Computed values

| Crystal | Space group | System | Functional | Specific surface energy [J/m^2] |
|---|---|---|---|---|
| FeN | F-43m | (110) surface | r²SCAN | 1.71 |
| Cu2InBSe4(101) surface | I-4, No. 82 | - | r2SCAN+rVV10 | 0.47 |
| Rb2Zn3O4(20-1) surface | C2/c, No. 15 | - | r²SCAN | 0.59 |
| tetragonal Fe2B(312) surface | I4/mcm, No. 140 | - | r²SCAN | 2.73 |